When Zn2SnSiAs4 [I-4] is calculated with MACE-MPA-0 (machine-learned potential), the ΔH$_{f}$ is -0.19 eV per atom.
When In4NPAs2 [I-4] is calculated with HSE, the ΔH$_{f}$ is -0.18 eV per atom.
When BaAu$_{2}$PbTe$_{4}$ [I222] is calculated with GAM (remark: doubtful: it relaxed to a cell whose proportions differ from the given one's by over 8%), the ΔH$_{f}$ is -0.42 eV per atom.
We ran r²SCAN on MgSc$_{3}$Ru$_{2}$ [P4/mmm] and found that its ΔH$_{f}$ is -0.51 eV per atom.
We ran PET-OMat-S (machine-learned potential) on defect chalcopyrite cadmium thioaluminate [I-4] and found that its ΔH$_{f}$ is -0.98 eV per atom.
When SrGeTeO6 [P312] is calculated with LDA (remark: doubtful: it includes the strain energy of another functional's geometry), the ΔH$_{f}$ is -2.18 eV per atom.
When Sr$_{2}$BeP$_{2}$ [Cmc2$_{1}$] is calculated with LDA (remark: doubtful: it includes the strain energy of another functional's geometry), the ΔH$_{f}$ is -0.93 eV per atom.
We ran LDA on YLuV$_{2}$Se$_{8}$ [I-4] and found that its ΔH$_{f}$ is -0.89 eV per atom.
We ran GGA-PBEsol on BaLuTe$_{2}$ [R-3m] and found that its ΔH$_{f}$ is -1.47 eV per atom.
When Hf$_{2}$ZnGa [P4/mmm] is calculated with optB88-vdW, the ΔH$_{f}$ is -0.28 eV per atom.
When Sb4Se3 [R-3m] is calculated with r²SCAN+D3(BJ), the ΔH$_{f}$ is -0.18 eV per atom.
When KTlInNbTe$_{4}$ [I222] is calculated with PET-OMat-S (machine-learned potential), the ΔH$_{f}$ is -0.47 eV per atom.